reaction Rh(acac)3* → Rh(CH3C(O)CHC(CH2)O)(acac)2* + H* on Rh(111) precovered with 0.6 acac per nm², 1.57 nm² cell, acac: acetylacetonate by r2SCAN+rVV10//rev-vdW-DF2 (remark: the same calculation in rev-vdW-DF2 missed its lab check on clean surfaces' barriers; any barrier to entering the layer is left out; the slab's lower magnetic state isn't used) → transition-state energy referenced to the vapor-phase reactant -3.02 eV
reaction Mo(N(CH3)2)4* → Mo(CH3NCH2)(N(CH3)2)3* + H* on Si-terminated tetragonal MoSi2(112) precovered with 15.7 Si per nm², 1.65 nm² surface supercell by r2SCAN+rVV10//rev-vdW-DF2 (remark: the same calculation in rev-vdW-DF2 missed its lab check on clean surfaces' barriers; the barrier may be too high, as the path starts above the reactants' lowest state; the layer rearranges into a lower form than its reference; the search may have missed a lower arrangement of the layer; the layer is metastable) → transition-state energy referenced to the vapor-phase reactant -1.84 eV
loss of one H atom from adsorbed CH₃N(CH₃)CHCH₂ to the Al/Ni-terminated NiAl(110) surface, leaving CH₃N(CH₃)CCH₂* and H* by RPBE//rev-vdW-DF2 → transition-state energy referenced to the vapor-phase reactant 1.41 eV
the reaction CH3OH* → CH3O* + H* on Mo(110) precovered with 2.7 CH2CHCH2 per nm², 1.12 nm² cell by RPBE//rev-vdW-DF2 (remark: any barrier to entering the layer is left out) → transition-state energy referenced to the vapor-phase reactant 0.42 eV
hydrogen transfer to the surface (C₂H₂* → CHC* + H*) on θ-CuAl₂(001) with Al termination and an initial O adatom density of 13.7 nm⁻², 1.46 nm² surface supercell by RPBE//rev-vdW-DF2 (remark: the layer has a lower arrangement that the search missed; the surface itself rearranges; counts from the reactant's rearranged layer; may include a further rebuilding of the surface) → transition-state energy referenced to the vapor-phase reactant 1.92 eV, change in transition-state energy from the clean surface, with both energies relative to the gas 2.04 eV
reaction Si3H8* → SiH3SiHSiH3* + H* on Ru/Si-terminated CsCl-type RuSi(110) precovered with 1.2 dmbd per nm², 1.7 nm² cell, dmbd: 2,3-dimethylbutadiene by rev-vdW-DF2 (remark: this method missed its lab check on clean surfaces' barriers; the surface itself rearranges) → transition-state energy referenced to the vapor-phase reactant -2.92 eV
the reaction (CH3)3CNH2* → CH3C(CH2)(CH3)NH2* + H* on Ir(111) precovered with 11.6 F per nm², 1.03 nm² cell by RPBE//rev-vdW-DF2 (remark: any barrier to entering the layer is left out) → transition-state energy referenced to the vapor-phase reactant -0.86 eV
the reaction Ru(EtCp)(dmpd)* → Ru(EtCp)* + dmpd* on Ru(0001), dmpd: 2,4-dimethylpentadienyl by r2SCAN+rVV10//rev-vdW-DF2 (remark: the same calculation in rev-vdW-DF2 missed its lab check; only an estimate, as no saddle converged) → transition-state energy referenced to the vapor-phase reactant -1.10 eV
splitting of cyclo[CH(SiCl₃)CHCHCHCH]* into cyclopentadienyl* and SiCl₃* on C54-type TiSi₂(111) with Si termination by RPBE//rev-vdW-DF2 (remark: a lower path, on which other bonds change too, may exist) → transition-state energy referenced to the vapor-phase reactant 1.92 eV
elementary step *SiCl₃OC(CH₃)(CHC(CH₃)(O)) → *SiCl₂OC(CH₃)(CHC(CH₃)(O)) + *Cl on the Si termination of IrSi(011) (cell axes b < a < c) by optB88-vdW//rev-vdW-DF2 (remark: the same calculation in rev-vdW-DF2 missed its lab check) → transition-state energy referenced to the vapor-phase reactant -1.53 eV
the reaction SiCl3OC(CH3)(CHC(CH3)(O))* → acac* + SiCl3* on Co/Si-terminated CoSi(100), acac: acetylacetonate by RPBE//rev-vdW-DF2 (remark: only an estimate, as no saddle converged) → transition-state energy referenced to the vapor-phase reactant 0.78 eV
*SiI₃N(CH₃)₂ → *SiI₂N(CH₃)₂ + *I on t-WSi₂(112) (tetragonal phase, Si-terminated) by RPBE//rev-vdW-DF2 → transition-state energy referenced to the vapor-phase reactant 0.71 eV